PBEsol+SOC run on AcRhH6 [R-3m] finished: calculated direct band gap = 2.073 eV
HSE06 run on Ba2CaGeTe4 [P2/m] finished: calculated direct band gap = 2.316 eV
HSE06 run on sodium yttrium oxide [P6_3/mmc], -2% uniaxial strain along [11-20] finished: calculated direct band gap = 5.722 eV, elastic strain energy = 3.772 meV per atom, uniaxial stress (tension positive) = -4.347 GPa
DD-RSH-CAM+SOC run on RhAsTe [P2_13] finished: calculated direct band gap = 1.161 eV
HSE06 run on Rb2Cd2F4BrCl [I4mm], at 1 GPa finished: calculated direct band gap = 4.696 eV
HSE06 run on MgAl2O4 [Imma], on the lattice of MgGa2O4 finished: calculated direct band gap = 5.817 eV
GW (G0W0@r2SCAN) run on sellaite (magnesium fluoride), started as rutile finished: calculated direct band gap = 11.91 eV [measured: band gap 12.0 eV]
TASK run on Li2PtS2 [Cmc2_1] finished: calculated direct band gap = 2.117 eV